* Mn3Co (space group P4/mmm): r2SCAN ρ_calc 7.19 g cm⁻³, formation energy with respect to competing phases 73 meV/atom, E_coh per atom 3.70 eV atom⁻¹, DOS at EF 0.67 per eV per atom
* Ni3Pd2Cu3 (space group P4mm): r2SCAN ρ_calc 9.95 g cm⁻³, formation energy with respect to competing phases 71 meV/atom, E_coh per atom 4.23 eV atom⁻¹, DOS at EF 0.61 per eV per atom
* Cr3WO6 (space group R-3): r2SCAN+U ρ_calc 6.51 g cm⁻³, formation energy with respect to competing phases 112 meV/atom
* Mg3GaN3 (space group P2/m): r2SCAN ρ_calc 3.61 g cm⁻³, formation energy with respect to competing phases 15 meV/atom, E_coh per atom 4.02 eV atom⁻¹
* Fe3O3(OH)3·H2O (space group P212121): r2SCAN+U+rVV10 ρ_calc 3.90 g cm⁻³, formation energy with respect to competing phases 18 meV/atom
* K4Ti2NH2OF15 (space group P1): r2SCAN ρ_calc 2.67 g cm⁻³, formation energy with respect to competing phases 24 meV/atom, E_coh per atom 4.38 eV atom⁻¹
* CaNiMoO4(O2) (space group P212121): r2SCAN+U ρ_calc 4.35 g cm⁻³, formation energy with respect to competing phases 218 meV/atom
* Sr3Ti2VN6 (space group P4/nmm): r2SCAN ρ_calc 4.79 g cm⁻³, formation energy with respect to competing phases 46 meV/atom, E_coh per atom 5.51 eV atom⁻¹, DOS at EF 0.12 per eV per atom
* AgHf2Se4 (space group P2/m): r2SCAN+rVV10 ρ_calc 7.71 g cm⁻³, formation energy with respect to competing phases 33 meV/atom, E_coh per atom 5.20 eV atom⁻¹, DOS at EF 0.10 per eV per atom
* NaAlH4 (space group Imma): r2SCAN ρ_calc 1.18 g cm⁻³, formation energy with respect to competing phases 17 meV/atom, E_coh per atom 2.53 eV atom⁻¹; vs expt.: NaAlH4 (phase not stated): density 1.28 g/cm³ (experimental density, tetragonal)
* PbZr3O2 (space group Cmcm): r2SCAN+rVV10 ρ_calc 7.91 g cm⁻³, formation energy with respect to competing phases 161 meV/atom, E_coh per atom 6.41 eV atom⁻¹, DOS at EF 0.55 per eV per atom
* IrMo3Te5 (space group P1): r2SCAN+rVV10 ρ_calc 7.44 g cm⁻³, formation energy with respect to competing phases 97 meV/atom, E_coh per atom 4.45 eV atom⁻¹, DOS at EF 0.36 per eV per atom